Computed values

Task: estimate the LDA+U result for Ba3InO (Pm-3m).
Answer: lowest Γ-point phonon frequency excluding acoustic modes (imaginary reported as negative) 25.82 cm^-1

Q: What does r2SCAN give for ordered PdGe0.5Si0.5 (Pmc2_1)?
A: The ρ(300 K) is 15 uOhm cm.

Task: estimate the HSE06 result for AgCr2BiBr8 (I422) (remark: not the ground state).
Answer: calculated band gap 2.8 eV

Task: estimate the HSE06 result for CaAgN (P42/mmc).
Answer: calculated E_g (direct) 1.223 eV

Q: What does TASK give for bismuth selenochloride (P2_1/m)?
A: The calculated band gap is 2.0 eV.

Task: estimate the HSE06 result for HfZrMn4 (F-43m) (+1% uniaxial strain along [110]).
Answer: magnetic moment per atom 1.8 Bohr magnetons per atom

Q: What does r2SCAN+D3(BJ) give for 1T-HfTe2 (P-3m1) (at 1 GPa)?
A: The density of electronic states g(E) within roughly 0.2 eV on either side of the Fermi level is 0.188 states/eV per atom and the mean Fermi speed is 3.920 10⁵ m/s.

Q: What does PBEsol give for Pt2NiGa (P4/mmm)?
A: The speed of sound (longitudinal, polycrystalline) is 4.671 km/s, the transverse wave speed c_T in a polycrystalline solid is 2.358 km/s and the Debye temperature from elastic constants is 330.2 K.

Q: What does r2SCAN give for TiSi3C4 (Amm2) (remark: doubtful)?
A: The effective mass of electrons is 0.56 mₑ.

Q: What does r2SCAN+D3(BJ) give for Pt3TeSe5 (R3)?
A: The length of lattice vector a is 6.556 angstrom, the c lattice constant is 15.63 angstrom, the calculated density is 9.485 g/cc and the average distance from each atom to its closest neighbor is 2.533 angstrom.

Task: estimate the GLLB-SC result for Cd3HgS3Se (P3m1).
Answer: calculated E_g (direct) 1.154 eV

Q: What does r2SCAN give for antifluorite magnesium silicide (ε_biax = +2% in the (111) plane, all other strains zero)?
A: The average distance from each atom to its closest neighbor is 2.745 angstrom, the minimum distance from Si to its nearest neighbors is 2.745 angstrom and the d_max from Si to its first coordination shell is 2.787 angstrom.